Computed values

- amorphous In-Ga oxide (In:Ga = 1:1), In atom (neighbours O at 2.08, 2.14, 2.26, 2.33 and 2.41 Å; H at 1.78 Å; nearest metal Ga at 2.92 Å; 1.78 Å from the defect) at interstitial H (charge -1; as H on metal; nearest metals In at 1.8 Å, Ga at 2.1 Å, In at 2.3 Å, Ga at 3.3 Å and In at 3.4 Å): HSE06 ΔSCF on r²SCAN geometries (remark: not checked against measurements; a learned potential made the glass; usually not the lowest form at this charge; without the cell's charged background, about 0.2 eV higher per unit of positive charge) ΔBE(In 3d) relative to the In mean in the defect-free film -0.51 eV
- Na₃Cu₄S₄ (space group #55), DFT-r2SCAN optimised structure, c0 < a0 < b0: PBEsol + Boltzmann transport with a constant mean free path (remark: the same calculation in r2SCAN missed its lab check; the mean Hall coefficient's sign depends on the scattering that is assumed; so anisotropic that a polycrystal's value can lie far from the mean; numerically unsure, as it hardly conducts in one direction) low-field ordinary Hall constant at 295 K for a field applied along the a direction (positive if hole-like) 35.2 ×10⁻¹⁰ m³/C, weak-field ordinary Hall coefficient at 295 K with the magnetic field along the b axis 26.3 ×10⁻¹⁰ m³/C, low-field ordinary RH (295 K, H ∥ c) -53.8 ×10⁻¹⁰ m³/C, ordinary Hall coefficient R0 in the weak-field limit at 295 K, averaged over directions (negative for electron-like carriers) 2.58 ×10⁻¹⁰ m³/C
- Si(100)-(2×1) with OH-Si-Si-H dimers, all oriented the same way along the row, reaction O-H* + MoO2Cl2 → O-MoO2Cl* + HCl (first ligand exchange), 1.18 nm² slab cell: transition-state theory on HSE06-D3(BJ)//r²SCAN+rVV10 (remark: r2SCAN+rVV10 missed its lab check on barriers) common logarithm of the rate constant in s⁻¹ for the adsorbed reactant to cross the barrier at 400 °C 8.2
- [Au(C₂H₃O₂)(H₂O)₃]²⁺(aq), square planar, singlet, ligand bound by 1 carboxyl O; ligand, in any protonation state: acetate: ωB97M-V/SMD//B3LYP-D4 with 12 explicit outer waters sum of IAO charges on the outer-shell water molecules 0.71 e
- Mo(PhEt)2 adsorbed on Mo(110) precovered with 9.1 O per nm², 1.75 nm² cell, PhEt: ethylbenzene: rev-vdW-DF2 (remark: includes a transfer of charge that depends on the cell, and is probably overstated) max. C-C bond length (adsorbate) 1.53 Å, maximum Mo-C bond length within the adsorbate 2.31 Å
- the gas-phase dissociative ionization e⁻ + SiBr(NMe2) → Si(NMe2) + Br⁺ + 2 e⁻: CCSD(T)//ωB97X-D3(BJ) (remark: not checked against measurements) thermodynamic threshold (T = 0 K) 15.44 eV
- bilayer of α-In2Se3 (fourfold side up) on α-In2Se3 (fourfold side down) midway between AbBcA BaCcB and AbBcA CbAaC stacking, at 2 GPa vertical pressure, sites listed from the bottom up, capitals for anions: LDA (remark: not checked against measurements; a layer's own planes slip at some shifts, so it may keep its form only by symmetry) energy (enthalpy) relative to AbBcA BaCcB stacking 48.62 meV per unit cell, distance from the top atomic plane of the lower layer to the bottom atomic plane of the upper layer 2.680 Å
- amorphous InGaZnO₄ generated with a cooling rate of 3 K/ps, O atom (bonded to 2 In, 1 Ga and 1 Zn; 3.27 Å from the defect) at an O vacancy holding one H (charge +1; as H on metal; the missing O was bonded to 1 In, 1 Ga and 1 Zn; nearest metals In at 1.7 Å, Ga at 2.1 Å, Zn at 2.2 Å, Zn at 2.8 Å and Ga at 3.0 Å): r2SCAN (remark: such values missed their lab check; a learned potential made the glass) ¹⁷O QCC (C_Q) -3.14 MHz, electric field gradient asymmetry parameter 0.26
- fluorinated α-Al2O3(0001), with 15.3 F per nm², reaction Al(acnac)* + F* + Hacnac(g) → Al(acnac)2* + HF(g) (acnac = 4-iminopent-2-en-2-olate) at a top Al atom (originally bonded to 3 O and 3 F), 1.37 nm² cell: HSE06-D3(BJ)//r²SCAN+rVV10 (remark: not checked against measurements; a state may be metastable; crowded by its periodic images) energy change on ligand uptake -0.19 eV
- the gas-phase dissociative ionization e⁻ + LiMe → Li⁺ + CH3 + 2 e⁻: ωB97M-V//ωB97X-D3(BJ) (remark: not checked against measurements) thermodynamic threshold (T = 0 K) 7.48 eV
- Ag at the Σ5 (210)[001] symmetric tilt grain boundary in fcc Rh, substituting for Rh, 6.19 solute atoms per nm²: r2SCAN closest Ag-Rh approach 2.81 Å, q_Bader(Ag solute) 0.07 e, GB expansion along the plane normal, referenced to the clean GB 0.18 Å
- monoclinic HfO2 (space group P21/c), Co on Hf's site, charge -2, spin 3/2, about C1 symmetry, nucleus: O with 2 Hf at 1.97 to 2.06 Å and 1 Co at 2.06 Å, 2.06 Å from the atom with the most spin: PBEsol on HSE06 geometries Fermi contact hyperfine coupling a_iso of ¹⁷O -14.7 MHz, anisotropic part b of the ¹⁷O hyperfine interaction (A∥ = a_iso + 2b) -3.17 MHz, ¹⁷O CQ 0.74 MHz, N↑ − N↓ in the atom's Voronoi cell 0.066 electrons
- charge-compensated La/Al co-doped polar orthorhombic Hf₀.₅Zr₀.₅O₂ (Pca2_1) with La on 3.12% and Al on 3.12% of cation sites and vacancies on 1.56% of O sites, fully relaxed Hf₁₅Zr₁₅LaAlO₆₃ supercell, one special quasi-random structure: HSE06 (remark: not checked against measurements) ε∞ (mean) 4.51
- first transition state in the aqueous cleavage of the Si-Si bond of SiH2(OH)-SiF3 (a cluster model of silicon) by F⁻, 3 further explicit waters, etchant at 1 mol/L, associative path; at this point: Si-F forms: B3LYP-D4/C-PCM Si-Si bond distance (bond to the leaving group) 2.331 Å, magnitude of the imaginary wavenumber 86 cm-1, d(Si–F) of the forming bond 2.257 Å, entering group–reaction centre–leaving group angle 78 degrees
- hydroxylated (1̄11) surface of monoclinic ZrO₂, with 4.5 bridging OH groups per nm², reaction O-H* + Hf(NMe2)4 → O-Hf(NMe2)3* + HNMe2 (Hf(NMe2)4 = tetrakis(dimethylamido)hafnium) at a full inhibitor layer of (dimethylamino)trimethylsilane (bound by SiMe3(NMe2) + H* → SiC3H9* + C2H7N; 3.0 per nm²), lateral cell area: 1.33 nm²: optB88-vdW//r²SCAN+rVV10 (remark: not checked against measurements; from a constrained structure, not a true saddle) energy of the transition state with respect to the separated reactants 3.11 eV, ETS − EIS, with the adsorbed state as initial state (IS) 4.03 eV, transition-state energy difference between the inhibited and uninhibited surfaces (inhibited − uninhibited, each at its best site) 5.33 eV
- gas-phase oxidative addition Ru(cymene) + H2O → RuH(cymene)(OH), cymene: p-cymene: ωB97M-V//ωB97X-D3(BJ) (ωB97X-V for some structures) (remark: this method missed its lab check on activation energies) enthalpy barrier at 298 K with respect to the free reactants on the singlet potential energy surface 27.7 kJ mol⁻¹
- outward O diffusion at Pd(100), 1.6 O atoms/nm², from the most stable subsurface site within 2.15 Å of the surface to the most stable surface site: RPBE on rescaled rev-vdW-DF2 geometries effective barrier for the overall process, ZPE not included 0.04 eV
- gaseous C2F4, name: tetrafluoroethylene: ωB97M-V//ωB97X-D3(BJ) weight of C-centered 2p orbitals in the vertical-ionization hole orbital 54 %, weight of F-centered 2p orbitals in the vertical-ionization hole orbital 37 %, ionized-orbital character not attributable to occupied free-atom shells (vertical ionization) 8 %, RMS radius of the orbital vacated by vertical ionization 1.4 Å
- pyridine adsorbed on Ge(100)-(2×1), with one H on each dimer atom, coverage 0.78 × 10¹⁴ cm⁻², molecular state: r²SCAN+rVV10 surface deformation energy 0.01 eV, adsorbate deformation energy 0.01 eV, interaction energy between the deformed adsorbate and the deformed surface -0.32 eV, non-local van der Waals contribution to the adsorption energy -0.19 eV
- amorphous mixed oxide of indium, gallium and zinc in the atomic proportions 1:2:1, In atom (bonded to 5 O at 2.10 to 2.22 Å), pristine, quenched model 2: HSE06 on r²SCAN geometries (remark: such values missed their lab check, which had only other elements; a learned potential made the glass) ¹¹⁵In NMR quadrupolar coupling parameter C_Q -199 MHz
- gaseous butylphosphonic acid (BuPO3H2), C atom (bonded to 2 H, C and P), free gas-phase molecule: r²SCAN on r²SCAN+rVV10 geometries net Bader charge of the carbon atom in the ground state -0.64 e, Q_Bader of C (final state, incl. core-hole charge) -1.37 e
- single gas-phase pair of neutral Sr and Cd atoms, lowest electronic state identified: scalar-relativistic r²SCAN energy of the second-lowest electron configuration found relative to the lowest at r = 0.3 Å 0.52 eV, energy of the second-lowest electron configuration found relative to the lowest at r = 0.35 Å 0.24 eV, energy of the second-lowest electron configuration found relative to the lowest at r = 0.4 Å 0.56 eV, energy of the second-lowest electron configuration found relative to the lowest at r = 0.45 Å 0.15 eV, energy of the second-lowest electron configuration found relative to the lowest at r = 0.5 Å 0.21 eV, energy of the second-lowest electron configuration found relative to the lowest at r = 0.6 Å 0.52 eV
- gas-phase reaction Sn(tBu)Cl3 → SnCl3 + tBu: a collision-limit estimate on PBE0-D3(BJ) (remark: not checked against measurements) upper-bound log10 k(p→∞) at 200 °C, with k in s⁻¹ -6.0, upper-bound log10 k(p→∞) at 300 °C, with k in s⁻¹ -1.4, upper-bound log10 k(p→∞) at 400 °C, with k in s⁻¹ 1.8
- [Cu(C₅H₇O₂)(OH)]⁻ in aqueous solution, T-shaped, singlet, ligand bound by 2 carbonyl O; ligand, in any protonation state: acetylacetonate: B3LYP-D4/C-PCM with no outer waters shortest bond length from Cu to the ligand's carbonyl O 1.915 Å, longest bond length from Cu to the ligand's carbonyl O 2.292 Å, Cu–O distance to the hydroxido ligand 1.881 Å
- amorphous In-Ga-Zn oxide (In:Ga:Zn = 3:1:2), In atom (bonded to 6 O; to 5 O without the defect; 3.74 Å from the defect) at an O vacancy (charge 0; the missing O was bonded to 3 In and 1 Zn; nearest metals Zn at 1.6 Å, In at 1.9 Å, In at 2.5 Å, In at 2.9 Å and In at 3.1 Å): HSE06 on r²SCAN geometries (remark: such values missed their lab check, which had only other elements; a learned potential made the glass; it may ionize in a larger cell) ¹¹⁵In NMR quadrupolar coupling parameter C_Q -337 MHz
- gaseous MoSF2, name: difluorosulfidomolybdenum: ωB97M-V//ωB97X-D3(BJ) S(3p) character of the attached electron's orbital at the anion's equilibrium geometry 54 %, Mo(4d) character of the attached electron's orbital at the anion's equilibrium geometry 40 %, r_rms (added-electron orbital, anion at its optimized geometry) 1.8 Å
- first intermediate in the aqueous cleavage of the Si-Si bond of SiF-Si across the dimer of a nine-atom cage cut from Si(100) and capped with H (a cluster model of silicon) by F⁻, 3 further explicit waters, etchant at 1 mol/L, associative path; at this point: adduct: B3LYP-D4/C-PCM Si-Si bond distance (bond to the leaving group) 2.386 Å
- Sr-doped monoclinic HfO₂ (P21/c) with Sr on 6.25% of cation sites and charge-compensating vacancies on 3.12% of O sites, fully relaxed Hf₃₀Sr₂O₆₂ supercell, one special quasi-random structure: LDA (remark: not checked against measurements) short lattice constant of the pseudocubic cell 5.083 Å, length of the middle pseudocubic axis 5.149 Å, largest pseudocubic lattice parameter 5.252 Å
- the gas-phase dissociative electron attachment e⁻ + CoCp(CO)(PH3) → CoCp(PH3)⁻ + CO: ωB97M-V//ωB97X-D3(BJ) (remark: not checked against measurements; the double hybrid and the other functionals disagree) thermodynamic threshold (T = 0 K) 1.02 eV
- wurtzite gallium nitride (space group #186), Ga vacancy neighboring O incorporated on the N sublattice (V_Ga–O_N), charge 0, spin 1, about Cs symmetry, nucleus: N with 3 Ga at 1.87 to 1.88 Å, 3.44 Å from the atom with the most spin: r²SCAN on HSE06 geometries (remark: the ground state is unsure; in a test radical the isotropic part was over 25% off the all-electron value) ¹⁴N isotropic hyperfine coupling constant 13.1 MHz, b(¹⁴N) in A∥ = a + 2b 4.69 MHz
- copper (Cu) (space group #225), substitutional Mo on the Cu site at the 1/2⟨110⟩ edge dislocation, 1/2⟨110⟩(111) slip system, dislocation line along ⟨112⟩, one defect every 8.7 Å along the dislocation: PBEsol distance between Mo and its closest neighboring atom in the bulk 2.56 Å, net charge on the molybdenum atom from Löwdin population analysis, in the bulk -0.52 e
- a-SiO₂ terminated by OH at an areal density of 4.1 nm⁻², band of the symmetric Si-C stretch of CH3 bonded to Si (mixed with the motion of the slab's own bonds; one mode per cell) at the reacting site before the step O-H* + O-SiMe2(NMe2)* → (O)2SiMe2* + HNMe2 (earlier: SiMe2(NMe2)2 binds at O-H and loses NMe2 as HNMe2), lateral cell size 1.5 nm²: rev-vdW-DF2 (remark: such values missed their lab check in r2SCAN+rVV10; one small patch, and a learned potential made the glass; less sure, as it couples to atoms that were held) ω_harm 697 cm-1